First-principles data

* Sr$_{2}$BiTaO$_{6}$ (space group P2$_{1}$, no. 4): r2SCAN crystal density 7.35 g/cc, E$_{hull}$ (compound itself excluded from the hull) 51 meV/atom, cohesive energy per atom 5.84 eV/atom
* YRhP (space group P-6m2): PBEsol crystal density 6.84 g/cc, DOS at the Fermi level 0.58 per eV per atom
* ScAl(BO$_{3}$)$_{2}$ (space group R$\bar{3}$, no. 148): r2SCAN crystal density 3.53 g/cc, E$_{hull}$ (compound itself excluded from the hull) -2 meV/atom, cohesive energy per atom 6.80 eV/atom
* ZrCd (space group P4/mmm, no. 123): r2SCAN crystal density 7.68 g/cc, E$_{hull}$ (compound itself excluded from the hull) 59 meV/atom, cohesive energy per atom 3.47 eV/atom, DOS at the Fermi level 0.49 per eV per atom
* CaPd3In2 (space group P6mm): r2SCAN crystal density 7.91 g/cc, E$_{hull}$ (compound itself excluded from the hull) -31 meV/atom, cohesive energy per atom 3.91 eV/atom, DOS at the Fermi level 0.23 per eV per atom
* Ni$_{3}$Be$_{2}$Zn (space group P4/mmm, no. 123): r2SCAN crystal density 7.45 g/cc, E$_{hull}$ (compound itself excluded from the hull) 3 meV/atom, cohesive energy per atom 4.23 eV/atom, DOS at the Fermi level 0.25 per eV per atom
* NaLaCdO3 (space group Imm2): r2SCAN crystal density 6.11 g/cc, cohesive energy per atom 4.75 eV/atom
* LuCoC$_{2}$ (space group P4/nmm, no. 129): r2SCAN crystal density 10.04 g/cc, E$_{hull}$ (compound itself excluded from the hull) 57 meV/atom, cohesive energy per atom 6.38 eV/atom, DOS at the Fermi level 0.15 per eV per atom
* BaTeO3 (space group C2/c): r2SCAN crystal density 5.50 g/cc, cohesive energy per atom 4.66 eV/atom
* Mg$_{3}$CuAl$_{5}$ (space group P$\bar{3}$m1, no. 164): r2SCAN crystal density 2.87 g/cc, cohesive energy per atom 3.06 eV/atom, DOS at the Fermi level 0.367 per eV per atom
* Li$_{3}$Sn (space group Fm$\bar{3}$m, no. 225): r2SCAN crystal density 3.27 g/cc, E$_{hull}$ (compound itself excluded from the hull) 16 meV/atom, cohesive energy per atom 2.41 eV/atom, DOS at the Fermi level 0.32 per eV per atom
* Sr$_{3}$Al$_{4}$Si$_{2}$ (space group P$\bar{3}$m1, no. 164): r2SCAN crystal density 3.03 g/cc, E$_{hull}$ (compound itself excluded from the hull) 35 meV/atom, cohesive energy per atom 3.61 eV/atom, DOS at the Fermi level 0.40 per eV per atom
* KLiHg2As2 (space group P-3m1): r2SCAN crystal density 6.63 g/cc, E$_{hull}$ (compound itself excluded from the hull) 41 meV/atom, cohesive energy per atom 1.89 eV/atom, DOS at the Fermi level 0.05 per eV per atom
* Zr$_{2}$NH$_{2}$ (space group P$\bar{3}$m1, no. 164): r2SCAN+rVV10 crystal density 6.47 g/cc, E$_{hull}$ (compound itself excluded from the hull) -6 meV/atom, cohesive energy per atom 5.49 eV/atom, DOS at the Fermi level 0.33 per eV per atom
* HfNI (space group R$\bar{3}$m, no. 166): r2SCAN+D4 crystal density 8.46 g/cc, E$_{hull}$ (compound itself excluded from the hull) 53 meV/atom
* ZnBr$_{3}$Cl (space group P2$_{1}$/m, no. 11): r2SCAN+rVV10 crystal density 4.04 g/cc, E$_{hull}$ (compound itself excluded from the hull) 15 meV/atom, cohesive energy per atom 2.18 eV/atom